Al2NP (P3m1), +1.2% biaxial strain in the (0001) plane | hybrid DFT (HSE06) | theoretical smallest direct gap 0.310 eV
InGaSeTe, freestanding sheet | AM05 | theoretical smallest direct gap 0.581 eV